Calculated properties

| crystal | symmetry | case | theory | remark | result |
|---|---|---|---|---|---|
| CuSiO3 (copper metasilicate) | Pmma | Fe_Cu defect, substitution level 1/8 | PBEsol+SOC | not the ground state; doubtful | cell spin magnetic moment 6.983 μ_B; highest spin moment of any atom 3.716 μ_B; maximum on-site orbital magnetic moment (absolute value) 0.117 μ_B |
| TlSnCl3 (thallium tin trichloride) | P-1 | In_Sn defect, substitution level 1/6 | rVV10 | - | cell spin magnetic moment 1 μ_B; highest spin moment of any atom 0.282 μ_B |
| modified spinel magnesium orthosilicate | - | Ag_Si defect, substitution level 1/8 | DFT-PBEsol | - | cell spin magnetic moment 3 μ_B; highest spin moment of any atom 0.717 μ_B |
| CsHg2GaTe4 | I222 | P_Te defect, substitution level 1/16 | r2SCAN+rVV10 | - | cell spin magnetic moment 1 μ_B; highest spin moment of any atom 0.466 μ_B |
| Na5CuO2Te | P4/mmm | neutral Na vacancy (14-fold site), 36-atom cell | r2SCAN+D4 | doubtful | cell spin magnetic moment 0.424 μ_B; highest spin moment of any atom 0.116 μ_B |
| monoclinic indium vanadate | C2/m | Nb_In defect (site 2 of 2), substitution level 1/4 | vdW-DF2 | - | cell spin magnetic moment 2 μ_B; highest spin moment of any atom 0.635 μ_B |
| Cs2NiP2S6 | P21/c | neutral V_P defect, 44 atoms per supercell | DFT-HSE06 | doubtful: two programs disagree under PBEsol | cell spin magnetic moment 5 μ_B |
| SrSiO3 | Pm-3m | Nb substituting for Si, 25% Nb | WC | - | cell spin magnetic moment 1 μ_B; highest spin moment of any atom 0.605 μ_B |